First-principles data

1. Cd3S2Se4Zn3 (Cm): DFT-r2SCAN lattice constant a 15.22 Å, lattice constant b 4.098 Å, lattice constant c 9.800 Å, density 5.147 g/cm³, mean distance to the nearest neighbour 2.440 Å, β of the conventional cell 105.4 °
2. TaMo5 intermetallic (Cmmm), at a pressure of 15 GPa: EAM (force field) (remark: without LO-TO splitting) highest zone-center phonon frequency 295 cm⁻¹
3. 15R-CSi, biaxial ε∥ = -0.8%, (11-20) plane: Tersoff (force field) lowest optical phonon at the zone centre (negative if imaginary) 193.7 cm⁻¹
4. AuI2Li4N (Immm): DD-r²SCANH theoretical smallest direct gap 2.717 eV
5. Al2InNP2 (I-4m2): DFT (LDA) formation energy -0.55 eV per atom
6. HSeTeY (Pm): vdW-DF2 volume 29.8 Å³ per atom
7. Zr8LiPdAg2 (I4/mmm): DFT-PBEsol (remark: without LO-TO splitting) highest zone-center phonon frequency 411 cm⁻¹
8. thallium palladium mercury chloride Tl2PdHgCl6 (C2/m), shear strain of +3% between the [001] and [010] directions: DFT-r2SCAN static dielectric constant 11.2
9. Pb4SSe3 (R-3m): DFT-HSE06 theoretical band gap 0.78 eV
10. ordered MgSiP0.5Sb0.5As (C2), biaxial ε∥ = -3%, (001) plane: DFT-PBEsol energy relative to the unstrained cell 13.77 meV/atom, mean in-plane stress, positive in tension -3.080 GPa
11. ordered In0.5Al0.5As0.75Sb0.25 (R3m): HISS mean electron effective mass 0.09 electron masses
12. Hg3Mg3Se5Te (P3m1): HSE12s theoretical band gap 0.18 eV